Simulation summary

| Formula | Space group | Theory | Result | measured |
|---|---|---|---|---|
| PbSi3C2Ge2 | R3m | rev-vdW-DF2 | density 5.750 g/cm³; mean distance to the nearest neighbour 2.163 Å; lattice constant a 3.189 Å; lattice constant c 45.32 Å; mean distance from the Pb site to its first shell of neighbours 2.451 Å | - |
| HfPtS2Se2 | P2/m | PBE+D3(BJ) | density 7.679 g/cm³; mean distance to the nearest neighbour 2.490 Å; lattice constant a 5.892 Å; lattice constant b 3.666 Å; lattice constant c 5.990 Å; β of the conventional cell 95.46 ° | - |
| Cu3V13 | P4/mmm | PBEsol | density 6.987 g/cm³; mean distance to the nearest neighbour 2.536 Å; lattice constant a 5.790 Å; lattice constant c 6.046 Å; mean distance from the Cu site to its 8 nearest neighbours 2.551 Å | - |
| wurtzite aluminum nitride | P63mc | PBEsol | density 3.253 g/cm³; mean distance to the nearest neighbour 1.891 Å; lattice constant a 3.114 Å; lattice constant c 4.984 Å; mean distance from the N site to its 4 nearest neighbours 1.895 Å | density 3.26 g/cm³ (point group 6mm), a = 3.112, c = 4.982 Å (300 K) |
| wurtzite ZnTe | P63mc | PBEsol | density 5.766 g/cm³; mean distance to the nearest neighbour 2.622 Å; lattice constant a 4.272 Å; lattice constant c 7.032 Å; mean distance from the Zn site to its 4 nearest neighbours 2.623 Å | a = 4.31, c = 7.09 Å (hexagonal high-temperature form, high-temperature form, above 430 C); ZnTe (zincblende, F-43m): density 5.72 g/cm³ (300 K) |
| B1 lead(II) telluride | - | PBEsol | density 8.367 g/cm³; mean distance to the nearest neighbour 3.215 Å; lattice constant a 6.429 Å; mean distance from the Te site to its 6 nearest neighbours 3.215 Å | density 8.16 g/cm³ (given as specific gravity), a = 6.46 Å (single crystal, 300 K) |
| Ta3Ag3Sn2 | P4mm | LDA | density 12.98 g/cm³; mean distance to the nearest neighbour 2.864 Å; lattice constant a 4.050 Å; lattice constant c 8.608 Å; mean distance from the Ta site to its 12 nearest neighbours 2.930 Å | - |
| CuPdCoFe | Pmmm | PBEsol | density 9.786 g/cm³; mean distance to the nearest neighbour 2.519 Å; lattice constant a 3.486 Å; lattice constant b 3.636 Å; lattice constant c 3.812 Å; mean distance from the Cu site to its 12 nearest neighbours 2.578 Å | - |